Relaxed structures from a DFT study of Mg on Hf's site near the interface of amorphous HfO2 on amorphous SiO2

They can include metastable forms and reference structures, such as a clean host or a free molecule. Learned potentials proposed many of the starting structures, and made any amorphous part.

A periodic cell (Hf79MgO300Si70, charge -1, net moment 1 μB), relaxed in HSE06:
450
Lattice="11 11 0 -11 11 0 0 0 24.3671" pbc="T T T"
Mg 3.515 11.124 0.035
O -3.999 14.712 0.044
O 7.011 14.71 0.065
Hf -2.996 18.375 0.13
Hf -2.949 7.375 0.158
Hf -7.73 10.774 0.238
Si -3.06 13.391 0.181
Si 7.979 13.406 0.198
O 0.659 8.929 0.422
O 1.155 14.351 0.521
O 0.776 19.713 0.492
O 1.189 3.284 0.569
Hf -6.668 7.649 0.902
Hf 4.272 7.636 0.922
O -4.041 12.289 0.924
O 7.012 12.29 0.938
O -1.71 2.841 1.086
O 1.74 11.351 1.076
O -1.748 13.835 1.066
Hf -0.435 15.638 1.129
Hf -0.383 4.679 1.163
O -4.756 8.037 1.229
O 6.231 8.015 1.217
O -9.434 11.272 1.261
Hf -0.234 21.33 1.283
O -1.988 8.723 1.418
Hf 7.216 10.084 1.447
Hf -0.151 10.482 1.435
O -1.969 19.74 1.372
O -2.27 5.846 1.501
Hf -3.755 10.079 1.494
O -2.309 16.867 1.505
O -7.614 9.287 1.875
O -2.032 11.17 1.893
O 9.025 11.164 1.946
O -7.059 11.881 1.881
O 4.011 11.897 1.889
Hf 2.396 13.229 1.965
Hf -8.808 13.107 2.083
O 3.182 9.037 2.171
O 0.656 5.905 2.311
O 0.645 16.877 2.267
O 3.447 6.596 2.483
O -6.823 14.358 2.522
O 4.18 14.415 2.522
O 3.459 17.72 2.465
Hf -5.363 12.945 2.692
Hf 5.663 12.944 2.689
O -5.198 10.776 2.92
O 5.837 10.787 2.919
O 0.092 12.259 2.862
O 0.195 20.111 2.944
O 0.192 1.521 2.962
O 0.234 9.145 2.967
O -3.658 14.024 2.969
O 7.384 14.028 2.989
Hf -1.752 1.891 3.084
Hf -1.785 12.88 3.069
O -1.157 4.143 3.241
Hf -3.065 4.974 3.225
O -1.197 15.122 3.201
Hf -3.113 15.972 3.215
Hf 1.629 18.63 3.203
Hf 1.773 7.709 3.27
O 7.539 9.135 3.275
O -3.437 9.158 3.32
O 1.464 14.429 3.336
O 1.602 3.524 3.423
Hf -1.624 8.293 3.405
Hf 3.725 10.467 3.436
Hf -1.673 19.278 3.385
Hf -7.31 10.461 3.509
O -4.984 5.535 3.634
Hf 4 5.046 3.683
Hf 4.053 16.137 3.69
O -5.023 16.493 3.668
O 2.498 12 3.804
O -8.471 12.015 3.933
Hf 0.418 5.042 4.322
O -2.64 6.687 4.336
O -2.832 11.595 4.332
O 8.185 11.591 4.341
Hf 0.392 15.978 4.288
O -2.649 17.669 4.332
O -0.067 7.136 4.423
O -0.073 18.099 4.381
O -8.266 8.757 4.463
O 2.225 5.991 4.633
O -5.65 12.665 4.635
O 5.337 12.685 4.617
O 2.204 16.967 4.564
O 2.646 8.773 4.698
Hf -4.347 10.116 4.836
Hf 6.677 10.085 4.83
Hf 1.117 12.952 4.904
Hf 1.109 2.01 4.992
O -1.001 13.314 5.122
O -1.013 2.321 5.182
O 4.684 10.146 5.162
O -6.34 10.169 5.214
O -1.689 9.108 5.303
O 3.891 14.892 5.305
O -1.715 20.082 5.283
O -3.334 4.444 5.442
O -4.855 8.192 5.445
O -7.102 14.883 5.367
O -3.335 15.423 5.437
O 6.167 8.172 5.467
O 4.493 6.297 5.609
O 0.288 11.164 5.628
O 4.502 17.291 5.557
Hf -4.42 6.253 5.682
O -10.716 11.179 5.682
Hf -4.452 17.221 5.695
O 1.273 3.893 5.828
O 1.282 14.856 5.766
O -0.807 5.314 6.025
Hf -1.79 11.331 6.04
O -0.803 16.288 5.989
Hf -6.881 8.365 6.126
Hf 9.197 11.361 6.063
Hf -1.144 7.317 6.209
Hf 4.132 8.373 6.156
Hf -1.172 18.288 6.183
Hf -6.546 13.186 6.344
Hf 4.45 13.2 6.326
Hf -1.889 14.607 6.549
Hf -1.891 3.63 6.565
Hf 2.769 5.162 6.602
O -8.569 12.645 6.62
O 2.427 12.626 6.558
Hf 2.741 16.138 6.559
O -3.688 10.649 6.675
O 7.302 10.665 6.673
O -2.93 6.804 7.064
O -2.604 12.822 7.129
O 8.376 12.848 7.149
O -2.93 17.773 7.063
O 0.445 19.039 7.116
O 0.476 8.047 7.151
Hf 0.863 10.08 7.153
Hf 0.818 21.08 7.216
O -8.233 9.693 7.354
O 2.791 9.699 7.4
O 3.134 18.008 7.41
O 3.203 7.007 7.515
O -6.105 11.54 7.536
O 4.887 11.562 7.529
O -5.076 13.861 7.6
O 5.915 13.886 7.579
O -1.153 10.307 7.723
O 9.807 10.326 7.749
O -5.924 8.721 7.891
O 5.097 8.756 7.92
O 3.423 14.671 7.911
O 0.028 3.052 8.022
O 3.43 3.681 7.964
O 1.263 5.529 8.043
O 0.027 14.043 7.991
O 1.253 16.502 8.011
O -5.159 5.771 8.075
O -5.154 16.751 8.089
Hf -4.215 11.96 8.214
Hf 6.771 11.978 8.213
Hf 1.843 2.24 8.502
O -2.174 4.258 8.476
Hf 1.837 13.227 8.456
O -2.17 15.25 8.453
O 0.911 11.441 8.635
O -10.104 11.452 8.683
Hf 1.685 7.433 8.808
Hf 1.675 18.411 8.765
Hf -3.198 6.027 8.94
Hf -6.972 10.323 8.939
Hf -3.198 17.015 8.948
Hf 4.039 10.329 8.958
Hf -0.158 4.636 9.242
Hf -5.871 14.989 9.245
Hf 5.124 15.003 9.216
Hf -0.164 15.619 9.225
O -1.211 6.485 9.303
Hf -6.084 7.356 9.341
Hf 4.909 7.353 9.331
O -1.203 17.475 9.282
O -7.665 12.255 9.51
O 3.327 12.269 9.497
O 0.429 8.938 9.625
O -4.896 10.422 9.579
O 6.119 10.454 9.587
O -2.559 12.088 9.624
O 8.441 12.115 9.634
O 0.43 19.93 9.575
O -7.804 8.462 9.656
O 3.202 8.477 9.698
Hf -0.867 10.765 9.697
Hf 10.104 10.801 9.72
O -4.058 7.579 9.823
O 6.944 7.582 9.809
O 3.812 16.767 9.904
O 3.837 5.762 9.955
O 5.975 13.201 10.031
O -5.023 13.181 10.054
O -4.113 4.612 10.172
O -4.092 15.59 10.18
O 1.401 3.544 10.285
O 1.403 14.533 10.261
O 1.092 6.28 10.512
O 1.092 17.269 10.48
O -1.933 9.258 10.642
O 9.076 9.265 10.644
Hf -3.009 13.868 10.57
Hf 7.986 13.897 10.567
O -1.153 3.693 10.888
Hf -0.582 7.669 10.922
O -1.148 14.672 10.873
Hf -0.578 18.669 10.891
Hf -3.935 9.345 10.985
Hf 7.068 9.347 10.977
O -6.996 14.614 11.017
O 4.002 14.633 10.994
O -0.163 0.91 11.128
O -0.143 11.902 11.09
O -5.866 8.319 11.3
O 5.147 8.332 11.289
O -7.095 10.565 11.259
O 3.908 10.578 11.257
Hf 2.614 5.058 11.445
Hf -6.791 12.648 11.392
Hf 4.201 12.665 11.37
Hf 2.604 16.059 11.422
Hf 0.283 2.617 11.887
Hf 0.295 13.602 11.869
O -2.009 17.64 11.913
O -1.998 6.645 11.967
Si -6.809 9.294 12.207
Si 4.196 9.299 12.197
O -3.66 10.868 12.169
O 7.349 10.867 12.172
O -8.622 12.872 12.344
O 2.384 12.88 12.338
O -3.13 13.404 12.435
O 7.856 13.413 12.426
O 0.365 7.94 12.601
O 0.366 18.895 12.579
O -5.553 12.548 12.911
O 5.436 12.554 12.883
O 1.026 4.351 12.975
O 3.495 5.899 13.006
O -3.724 8.217 13.007
O 7.278 8.208 12.985
O -8.068 8.699 13.021
O 2.946 8.697 13.021
Si 6.995 12.174 13.037
O 1.022 15.342 12.964
O 3.497 16.897 12.981
Si -3.991 12.168 13.05
Si -2.592 18.055 13.332
Si -2.581 7.084 13.378
O -5.786 9.737 13.417
O 5.222 9.736 13.408
O 0.321 1.923 13.772
Si -9.16 12.427 13.84
Si 1.852 12.425 13.834
O 0.329 12.91 13.758
O -9.058 10.855 14.004
O 1.964 10.853 13.995
Si 0.074 7.638 14.144
Si 6.177 8.671 14.143
Si 0.068 18.606 14.125
O -3.265 5.906 14.237
Si -4.834 8.674 14.159
O -3.283 16.861 14.164
O -1.357 4.173 14.282
O -1.524 7.847 14.347
O -1.355 15.162 14.29
O -1.533 18.797 14.314
Si 0.24 4.579 14.42
Si 4.336 6.046 14.366
O -5.644 7.313 14.408
O 5.375 7.309 14.404
Si -8.697 9.355 14.376
Si 2.326 9.357 14.38
Si 0.243 15.561 14.417
Si 4.322 17.046 14.351
O 0.421 6.16 14.646
O -3.533 11.898 14.579
O 7.404 11.921 14.58
O -5.926 15.616 14.602
O 5.077 15.627 14.596
O 0.431 17.14 14.65
O -8.214 13.161 14.901
O 2.798 13.151 14.9
O 0.983 19.639 14.949
O 1.01 8.648 14.971
Si -2.578 4.779 15.182
Si -2.6 15.769 15.153
O -3.963 9.386 15.322
O 7.049 9.387 15.301
O -7.609 9.342 15.567
O 3.417 9.345 15.569
O 3.495 6.306 15.743
O -3.781 14.811 15.747
O 3.453 17.295 15.715
O -3.778 3.843 15.775
O 0.711 3.907 15.81
Si -3.337 10.852 15.769
Si 7.638 10.863 15.752
O 0.707 14.884 15.809
Si -5.397 14.914 15.967
Si 5.603 14.938 15.97
O -1.802 10.896 16.314
O 9.184 10.95 16.252
O -6.072 13.47 16.279
O 4.944 13.485 16.276
Si -7.623 13.023 16.393
Si 3.401 13.017 16.388
O -1.903 16.483 16.42
O -1.82 5.428 16.451
O 0.28 1.477 16.86
O -7.924 11.544 16.932
O 3.124 11.538 16.939
O 0.299 12.448 16.859
Si -7.656 9.974 17.049
Si 0.877 2.984 17.118
Si 3.365 9.962 17.058
O -4.191 11.306 17.055
O 6.805 11.271 17.065
Si 0.894 13.959 17.114
Si 4.231 6.223 17.191
O -5.921 15.831 17.214
O 5.048 15.855 17.206
Si 4.172 17.229 17.172
O 2.479 2.951 17.374
O 5.363 7.35 17.435
O -5.732 7.392 17.416
O 2.495 13.94 17.366
Si -0.99 11.677 17.49
Si 9.974 11.708 17.453
O 4.76 9.823 17.779
O -6.252 9.867 17.754
Si -2.087 5.754 18
O -8.664 9.112 17.965
O 2.35 9.104 17.969
Si -2.056 16.747 17.995
O -3.448 6.545 18.114
Si -4.838 10.396 18.198
Si 6.163 10.382 18.227
O -1.852 12.84 18.247
O 9.121 12.87 18.227
O 3.123 6.517 18.328
O 3.065 17.514 18.316
O -3.356 17.581 18.297
O 0.139 3.514 18.468
Si -4.58 7.552 18.538
O -3.98 9.055 18.499
O 0.171 14.481 18.473
O -0.78 17.579 18.503
O -0.892 6.648 18.573
Si 6.442 7.54 18.625
O 7.016 9.055 18.587
O 10.326 10.629 18.606
O -0.591 10.649 18.679
O -2.296 4.392 18.83
O -2.261 15.364 18.786
Si 2.597 7.896 19.033
Si 2.585 18.908 19.029
Si -1.327 3.142 19.078
Si -1.298 14.122 19.079
O -5.026 11.262 19.523
O 5.975 11.288 19.525
O 1.216 7.57 19.719
O 1.218 18.622 19.768
Si -0.326 7.277 19.94
Si -0.328 18.26 19.888
O -5.088 7.169 20.027
O 5.86 7.134 20.077
Si 9.873 10.238 20.113
O -7.349 8.418 20.151
O 3.619 8.396 20.193
Si -1.084 10.276 20.183
O -1.125 19.631 20.219
O -1.052 8.675 20.321
O -2.595 10.767 20.451
O 8.401 10.781 20.485
O -1.342 2.87 20.686
Si -3.986 11.53 20.706
Si 6.99 11.518 20.74
O -1.315 13.875 20.692
O -3.785 13.115 20.784
O 7.185 13.105 20.844
Si -6.26 7.618 21.047
O -0.511 6.214 21.146
Si 4.683 7.577 21.103
O 10.919 10.933 21.138
O -0.558 17.2 21.093
O -0.154 11.03 21.274
Si -2.639 13.859 21.637
Si -2.651 2.87 21.65
O 3.901 6.303 21.715
O 3.964 17.355 21.669
O -3.189 4.344 22.009
O -3.179 15.329 21.993
O -4.671 11.027 22.066
O 6.278 10.983 22.071
O 5.369 8.517 22.237
O -5.58 8.556 22.193
O 1.251 12.962 22.483
O 1 1.892 22.59
O 1.025 7.63 22.613
Si -10.567 11.357 22.601
Si 0.63 11.456 22.615
O -5.799 15.252 22.61
O 5.2 15.284 22.634
O 1.021 18.519 22.579
Si -0.301 6.678 22.694
O 2.575 15.288 22.742
Si -0.368 17.617 22.651
O 2.605 4.132 22.808
O 1.827 10.33 22.816
Si 3.902 16.235 22.843
Si 3.886 5.17 22.889
O -9.275 10.3 22.922
Si -4.877 9.763 23.015
O -2.492 13.044 23.049
Si -4.314 4.659 23.142
Si 6.062 9.735 23.055
O 8.542 13.077 23.065
Si -4.319 15.646 23.11
O -1.59 18.503 23.143
O -1.593 7.49 23.154
Si 1.967 2.825 23.524
Si 1.625 8.817 23.535
Si 2.028 13.967 23.506
O -4.205 17.176 23.504
Si 1.588 19.69 23.495
O -4.215 6.184 23.564
O -0.175 5.438 23.742
O -0.273 16.374 23.687
O -7.828 8.637 23.833
O 7.474 9.343 23.77
O -3.513 9.366 23.793
O 10.429 11.034 23.788
O 3.147 8.533 23.926
O -0.237 11.416 23.976
O -7.923 12.804 24.121
O 4.004 5.911 24.306
O -5.777 10.248 24.287
O 3.186 13.135 24.255
O 3.973 16.988 24.259
O 5.239 10.214 24.359

A periodic cell (Hf79MgO300Si70, charge -2), relaxed in HSE06:
450
Lattice="11 11 0 -11 11 0 0 0 24.3671" pbc="T T T"
O -3.996 14.647 0.041
O 7.01 14.708 0.038
Hf -3.006 7.37 0.143
Hf -3.058 18.388 0.142
Si -3.004 13.361 0.169
Si 8.029 13.447 0.187
Hf -7.781 10.774 0.266
O 0.77 19.671 0.441
O 0.713 8.969 0.501
O 1.099 14.408 0.501
O 1.181 3.336 0.589
Hf -6.705 7.65 0.89
O -3.92 12.223 0.945
Hf 4.24 7.551 1.02
O 7.106 12.325 0.962
O -1.664 2.893 1.068
O -1.713 13.834 1.056
Hf -0.456 15.699 1.133
Hf -0.375 4.751 1.174
O -4.806 8.041 1.226
O 6.188 8.026 1.233
Hf -0.242 21.271 1.196
O -9.512 11.31 1.284
Hf 7.259 10.168 1.448
O -2.352 16.851 1.441
O -2.008 19.759 1.386
O -2.293 5.832 1.479
O -2.073 8.624 1.453
Hf -3.637 10.075 1.548
Hf 0.104 10.619 1.473
O 2.054 11.24 1.486
O 4.196 12.18 1.746
O -7.675 9.289 1.871
O -7.067 11.853 1.893
Hf 2.405 13.297 1.934
O -1.865 11.113 1.995
O 9.134 11.209 1.964
Hf -8.762 13.163 2.096
O 0.615 16.963 2.26
O 0.63 5.972 2.352
O 3.223 8.903 2.392
O 3.36 6.506 2.53
O -6.753 14.29 2.458
O 3.441 17.749 2.471
O 4.266 14.525 2.558
Hf -5.313 12.895 2.699
Hf 5.741 13.069 2.724
O 5.822 10.883 2.81
O 0.221 12.451 2.815
O -5.181 10.76 2.916
O -3.621 13.998 2.948
O 0.188 20.136 2.917
O 0.291 1.775 3.049
O 0.256 9.159 2.991
O 7.471 14.107 2.984
Hf -1.702 1.961 3.088
Hf 3.695 10.692 3.08
Hf -1.738 12.902 3.058
Hf -3.041 5.052 3.246
O -1.207 15.188 3.174
Hf -3.17 15.972 3.159
Hf 1.618 18.666 3.209
O -1.127 4.192 3.255
O 7.543 9.296 3.316
O 1.53 14.581 3.307
O 1.885 3.728 3.384
Hf 1.751 7.729 3.408
Hf -1.574 8.331 3.418
O -3.397 9.189 3.393
Hf -1.696 19.364 3.421
Hf -7.318 10.464 3.516
Hf 3.87 4.917 3.643
O -5.088 16.479 3.585
O -4.968 5.577 3.662
Hf 4.045 16.192 3.71
O 2.694 12.259 3.844
O -8.446 12.044 3.95
O -2.725 17.736 4.223
Hf 0.435 5.054 4.35
O -2.819 11.63 4.34
O 8.179 11.678 4.308
Hf 0.38 16.041 4.275
O -2.631 6.73 4.381
O -0.111 18.146 4.397
O -0.101 7.111 4.453
O -8.277 8.794 4.476
O 2.189 17.036 4.586
O 2.21 6.008 4.729
O 5.48 12.623 4.663
O -5.612 12.665 4.65
Hf 6.501 10.268 4.768
O 4.455 10.104 4.88
Hf -4.349 10.159 4.865
Hf 1.174 13.056 4.862
Hf 1.119 1.991 5.036
O 2.2 8.735 5.09
O -0.998 13.387 5.073
O -1.011 2.332 5.205
O -6.347 10.191 5.224
O -1.566 9.129 5.323
O 3.909 14.911 5.309
O -1.662 20.116 5.321
O 6.124 8.32 5.403
O -7.037 14.922 5.423
O -3.387 15.484 5.353
O -3.334 4.469 5.474
O -4.858 8.223 5.467
O 0.31 11.256 5.462
Hf -4.481 17.364 5.521
O 4.497 6.39 5.614
O 4.497 17.322 5.572
Hf -4.429 6.277 5.703
O -10.712 11.199 5.707
O 1.295 3.865 5.817
O 1.27 14.92 5.759
Hf -1.728 11.364 6.022
Hf 9.164 11.35 6.036
O -0.842 16.316 5.967
O -0.792 5.302 6.067
Hf -6.889 8.385 6.141
Hf 4.082 8.443 6.137
Hf -1.164 7.306 6.241
Hf -1.177 18.314 6.213
Hf 4.448 13.207 6.301
Hf -6.515 13.196 6.371
O 2.441 12.675 6.527
Hf -1.972 14.65 6.458
Hf -1.899 3.627 6.582
Hf 2.801 5.194 6.631
O 7.252 10.706 6.608
O -8.532 12.638 6.649
Hf 2.74 16.142 6.582
Hf 1.005 9.911 6.738
O -3.632 10.644 6.688
O -2.996 17.784 7.004
O -2.943 6.812 7.093
O -2.579 12.84 7.1
O 0.443 19.052 7.13
O 0.462 7.982 7.227
O 8.372 12.84 7.153
Hf 0.799 21.092 7.253
O -8.246 9.7 7.38
O 2.86 9.73 7.366
O 3.151 18.016 7.438
O -6.077 11.542 7.545
O 4.88 11.554 7.483
O 3.211 7.017 7.554
O -1.026 10.251 7.597
O -5.039 13.859 7.626
O 5.903 13.883 7.581
O 9.782 10.354 7.758
O -5.924 8.735 7.899
O 5.097 8.754 7.892
O 3.41 14.673 7.917
O 0.039 3.047 8.039
O 3.453 3.673 7.992
O 0.055 14.007 7.998
O 1.235 16.538 7.993
O 1.297 5.493 8.075
O -5.163 5.77 8.082
Hf -4.168 11.948 8.212
Hf 6.757 11.992 8.198
O -5.217 16.731 8.19
O 1.041 11.261 8.371
Hf 1.803 13.105 8.441
O -2.152 15.282 8.365
Hf 1.861 2.251 8.518
O -2.183 4.233 8.508
O -10.112 11.471 8.71
Hf 1.682 18.434 8.776
Hf 1.689 7.407 8.854
Hf -3.223 17.004 8.902
Hf -3.207 6.012 8.96
Hf -6.958 10.336 8.951
Hf 4.026 10.341 8.954
Hf 5.098 15.001 9.213
Hf -0.162 15.609 9.17
Hf -0.153 4.625 9.261
O -1.212 6.472 9.301
Hf -6.085 7.366 9.348
Hf 4.896 7.357 9.307
Hf -5.857 14.986 9.269
O -1.226 17.485 9.254
Hf -0.69 10.655 9.531
O -7.656 12.258 9.529
O 3.348 12.269 9.508
O -4.879 10.42 9.576
O 6.113 10.457 9.565
O -2.535 12.052 9.596
O 8.429 12.126 9.636
O 0.422 19.952 9.56
O -7.797 8.48 9.677
O 3.197 8.515 9.689
O 0.463 8.892 9.731
Hf 10.086 10.825 9.732
O -4.056 7.577 9.822
O 6.942 7.58 9.791
O 3.81 16.778 9.909
O 3.777 5.806 10.002
O 5.971 13.201 10.03
O -5.021 13.163 10.084
O -4.131 4.611 10.186
O 1.423 14.584 10.246
O -4.039 15.552 10.164
O 1.407 3.53 10.321
O 1.058 6.238 10.534
O 1.089 17.303 10.475
O -1.897 9.262 10.598
O 9.063 9.271 10.628
Hf -2.995 13.81 10.559
Hf 7.987 13.908 10.562
O 0.086 11.99 10.737
O -1.151 14.656 10.822
O -1.145 3.688 10.91
Hf -0.606 7.63 10.943
Hf -0.594 18.674 10.865
Hf 7.053 9.345 10.954
Hf -3.887 9.353 10.953
O -6.982 14.628 11.043
O 4.008 14.641 11.004
O -0.188 0.906 11.168
O -5.847 8.335 11.301
O 5.145 8.335 11.286
O -7.08 10.577 11.278
O 3.922 10.589 11.272
Hf -6.773 12.656 11.407
Hf 4.221 12.673 11.378
Hf 2.594 16.062 11.409
Hf 2.609 5.059 11.467
Hf 0.314 13.598 11.773
Hf 0.287 2.61 11.917
O -2.054 6.602 11.936
O -1.998 17.649 11.925
Si -6.792 9.298 12.214
Si 4.191 9.298 12.195
O -3.663 10.84 12.189
O 7.33 10.856 12.171
O 2.399 12.881 12.328
O -8.611 12.878 12.372
O -3.086 13.36 12.431
O 7.872 13.402 12.422
O 0.352 7.813 12.631
O 0.35 18.96 12.553
O -5.532 12.557 12.927
O 5.45 12.564 12.902
O 1.013 15.324 12.915
O 0.98 4.341 13.04
O 3.479 5.91 13.035
O -3.725 8.203 12.99
O 7.264 8.207 12.985
O -8.047 8.692 13.035
O 2.923 8.686 12.987
Si 7.006 12.169 13.037
O 3.468 16.876 13.01
Si -3.976 12.151 13.058
Si -2.588 18.077 13.335
Si -2.623 7.031 13.354
O -5.79 9.737 13.444
O 5.203 9.729 13.423
O 0.277 12.861 13.645
O 0.337 1.902 13.807
Si 1.804 12.394 13.783
O 1.874 10.818 13.92
Si -9.141 12.417 13.864
O -9.02 10.846 14.03
Si -4.83 8.655 14.143
Si 0.069 18.632 14.092
O -3.321 5.837 14.179
Si 0.044 7.568 14.178
Si 6.177 8.679 14.15
O -1.366 15.172 14.236
O -3.277 16.892 14.182
O -1.56 7.763 14.341
Si 2.269 9.339 14.333
O -1.528 18.824 14.314
O -1.38 4.153 14.417
Si 4.327 6.064 14.387
O -5.639 7.29 14.372
Si -8.673 9.341 14.394
Si 0.231 15.569 14.353
Si 4.317 17.031 14.362
Si 0.223 4.546 14.498
O 5.368 7.325 14.452
O -3.522 11.885 14.589
O 7.434 11.915 14.58
O -5.915 15.643 14.605
O 5.044 15.598 14.624
O 0.428 17.147 14.575
O 0.405 6.123 14.76
O -8.189 13.132 14.935
O 2.722 13.086 14.897
O 1 19.625 14.947
O 0.968 8.628 14.958
Si -2.582 15.778 15.133
Si -2.646 4.791 15.221
O -3.956 9.352 15.312
O 7.075 9.393 15.295
O 3.365 9.36 15.51
O -7.608 9.317 15.61
Si 7.726 10.849 15.732
O -3.762 14.831 15.742
O 0.697 14.883 15.74
O -3.817 3.816 15.808
O 3.466 6.296 15.759
Si -3.379 10.827 15.774
O 3.512 17.321 15.76
O 0.72 3.865 15.878
Si -5.373 14.943 15.962
Si 5.559 14.885 15.99
O 9.299 10.932 16.162
O 4.885 13.429 16.265
O -6.015 13.488 16.263
O -1.866 10.869 16.374
Si -7.547 13.009 16.404
Si 3.332 12.979 16.384
O -1.845 16.44 16.406
O -2.012 5.602 16.465
O 0.224 12.474 16.811
O 0.392 1.405 16.885
Si 3.387 9.954 17.003
O -4.317 11.267 17.009
O -7.752 11.529 16.98
O 3.027 11.514 16.965
Si -7.631 9.943 17.094
O 7.012 11.249 17.118
Si 0.841 13.975 17.061
Si 0.953 2.925 17.16
Si 4.161 6.189 17.223
O -5.916 15.846 17.213
O 5.013 15.778 17.246
Si 4.289 17.237 17.187
O -5.455 7.251 17.336
O 2.437 13.933 17.341
O 2.556 2.923 17.396
Si 10.05 11.65 17.416
O 4.867 9.916 17.536
Si -1.025 11.689 17.499
O 5.198 7.382 17.559
O -6.255 9.687 17.847
O 2.469 9.049 17.961
O -8.706 9.166 18.013
Si -2.126 16.742 17.958
Si -2.026 5.759 18.061
O -3.49 17.523 18.101
O -1.792 1.81 18.203
Si -4.854 10.347 18.199
Si 6.221 10.367 18.189
O -1.901 12.849 18.242
O 3.245 17.645 18.347
O 3.025 6.413 18.353
O 0.106 14.521 18.406
O 0.235 3.42 18.53
O -3.906 9.067 18.476
O -0.923 17.639 18.511
O -0.712 6.541 18.555
O -3.272 6.576 18.576
Si 6.392 7.495 18.643
Si -4.495 7.562 18.599
O 6.978 9.001 18.617
O 10.341 10.547 18.563
O -2.212 4.316 18.734
O -0.556 10.699 18.692
O -2.324 15.379 18.788
Si 2.642 7.853 19.043
Si -1.263 3.079 19.067
Si -1.342 14.143 19.053
Si 2.575 18.95 19.061
O -5.008 11.234 19.515
O 5.968 11.254 19.493
O 1.194 18.485 19.669
O 1.26 7.672 19.779
Si -0.272 7.275 19.925
Si -0.363 18.247 19.884
O -5.216 7.298 20.012
O 5.943 7.051 20.136
Si 9.893 10.243 20.091
O 3.724 8.329 20.155
O -1.08 8.649 20.221
Si -1.055 10.258 20.179
O -7.492 8.494 20.283
O -1.072 19.647 20.273
O 8.411 10.774 20.436
O -2.557 10.78 20.454
O -1.347 2.859 20.677
Si -3.962 11.519 20.694
Si 6.991 11.494 20.705
O -1.319 13.893 20.665
O -3.777 13.108 20.766
O 7.185 13.081 20.816
Si 4.745 7.53 21.133
Si -6.341 7.685 21.093
O 10.936 10.995 21.081
O -0.62 17.196 21.089
O -0.464 6.253 21.164
O -0.096 10.924 21.3
Si -2.668 2.868 21.625
Si -2.634 13.856 21.623
O 3.94 17.373 21.684
O 3.925 6.288 21.76
O -3.246 4.332 21.966
O 6.287 10.963 22.036
O -3.187 15.316 21.998
O -4.642 11.025 22.055
O -5.604 8.576 22.235
O 5.383 8.509 22.254
O 1.139 12.986 22.469
O 0.962 18.567 22.498
O 0.983 1.907 22.614
O 0.995 7.745 22.635
Si -10.581 11.373 22.57
O -5.802 15.211 22.627
O 5.146 15.271 22.638
Si -0.422 17.652 22.638
Si -0.304 6.754 22.708
Si 0.596 11.447 22.667
O 2.509 15.318 22.698
O 2.599 4.126 22.809
Si 3.854 16.237 22.841
Si 3.893 5.139 22.921
O -9.292 10.316 22.906
O 1.888 10.401 22.939
Si -4.905 9.8 23.04
O -2.46 13.036 23.025
O 8.563 13.103 23.048
Si -4.357 4.647 23.118
O -1.64 7.512 23.137
Si 6.027 9.761 23.068
Si -4.322 15.608 23.127
O -1.649 18.527 23.143
Si 1.578 19.692 23.44
O -4.264 6.171 23.54
Si 1.921 14.014 23.466
O -4.226 17.138 23.528
Si 1.941 2.844 23.554
Si 1.661 8.852 23.607
O 10.386 10.999 23.714
O -0.282 16.426 23.68
O -0.143 5.527 23.764
O -7.85 8.631 23.805
O -3.553 9.389 23.837
O 7.435 9.383 23.806
O 3.157 8.473 24.017
O -0.272 11.377 23.998
O -5.858 10.324 24.237
O -7.96 12.828 24.181
O 3.076 13.179 24.201
O 5.179 10.303 24.318
Mg 3.474 11.251 24.331
O 3.92 16.976 24.265
O 4.011 5.845 24.355
